Hf3S2SeTe3 (space group R3) by rev-vdW-DF2 -> density of electronic states g(E) within roughly 0.2 eV on either side of the Fermi level 0.177 states/eV per atom
LaLi2O6I (space group #148), P = 8 GPa by GGA-PBEsol -> static εr 14.2
Au4RhSc (space group #12) by TM -> E_f -0.36 eV per atom
AlPt2 (space group #225) by r2SCAN meta-GGA (remark: without LO-TO splitting) -> ω_max(Γ) 358 1/cm
W4S3Se5 (space group #156), (0001) plane strained biaxially by -2.4% by r2SCAN+D3(BJ) -> calculated Eg^dir 1.141 eV
SnZnCu2Se3S (space group #8) by mBEEF (remark: doubtful: it includes the strain energy of another functional's geometry) -> mixing enthalpy with respect to P-42m Cu2ZnSnS4 and P-42m Cu2ZnSnSe4 3.030 meV/atom
InScO3 (space group #31) by GGA-PBEsol -> E_f -2.45 eV per atom
HfAu5 (space group P-62m) by GGA-PBEsol (remark: without LO-TO splitting) -> ω_max(Γ) 143 1/cm
SnInCa2 (space group #123) by rVV10 -> density of electronic states g(E) within roughly 0.2 eV on either side of the Fermi level 0.389 states/eV per atom
AgTa2 (space group #129) by r2SCAN meta-GGA -> calculated density 14.73 g/cc, average distance from each atom to its closest neighbor 2.825 Å, a 3.337 Å, unit-cell parameter c 9.513 Å, mean Ag-site bond distance (CN = 14) 3.021 Å
NiSi2 (space group #58), constrained to the PtSi2 lattice by WC -> calculated Eg 0.00 eV
B6P (space group #166), P = 15 GPa by PET-MAD-S 1.6 (machine-learned potential) -> cell volume per atom 8.1 Å³/atom
Al2InScN4 (space group #166), (0001) plane strained biaxially by -2.4% by DFT-LDA -> strain energy Es 21.50 meV/atom, average in-plane stress (tensile positive) -14.88 GPa
ZrNiGe (space group P63mc) by r2SCAN meta-GGA -> density of electronic states g(E) within roughly 0.2 eV on either side of the Fermi level 0.248 states/eV per atom, directionally averaged bare plasma frequency 1.570 eV, in-plane Drude plasma frequency 1.759 eV, c-axis unscreened plasma energy 1.099 eV, orientation-averaged ρλ product 60.11 10⁻¹⁶ Ω m², basal-plane ρλ 59.92 10⁻¹⁶ Ω m²
chalcopyrite ZnGeAs2 (space group I-42d) by GW (G0W0 from r2SCAN) -> calculated Eg^dir 1.162 eV [experiment: band gap 1.15 eV (chalcopyrite, at Γ)]
In7P3Bi2Sb2 (space group #160) by r2SCAN meta-GGA -> a 4.471 Å, unit-cell parameter c 77.22 Å, calculated density 5.807 g/cc, average distance from each atom to its closest neighbor 2.687 Å
Mg6SSe5 (space group C2/m) by PET-OMAD-S (machine-learned potential) -> lowest optical phonon frequency at Γ (imaginary shown as negative) 99.61 1/cm, mean κ_lat (T = 300 K) 4.728 W m⁻¹ K⁻¹, average κL at 300 K (isotopically pure) 4.799 W m⁻¹ K⁻¹
Nb2TaS6H3 (space group #8) by r2SCAN+D3(BJ) -> reciprocal of the direction-averaged inverse hole effective mass 0.887 m₀
In2KCs2I5 (space group #12) by GW (G0W0 from PBEsol) -> calculated Eg 3.45 eV
Mn3Nb2Si (space group #166) by HSE06 hybrid DFT (remark: doubtful: the cells may be in different spin or electronic states, so their differences needn't come from the stated change) -> lowest optical phonon frequency at Γ (imaginary shown as negative) 61.95 1/cm
K4H3F (space group I4/mmm) by HISS -> calculated Eg 5.29 eV
HfTe2 (space group P63mc), at 4.5 GPa by r2SCAN meta-GGA -> density of electronic states g(E) within roughly 0.2 eV on either side of the Fermi level 0.265 states/eV per atom
In2Ni2Sb (space group #164), constrained to the Au2In2Sb lattice by HSE06 hybrid DFT (remark: without LO-TO splitting) -> ω_max(Γ) 195 1/cm
CoPSe (space group #31) by MACE-MPA-0 (machine-learned potential) (remark: without LO-TO splitting) -> ω_max(Γ) 343 1/cm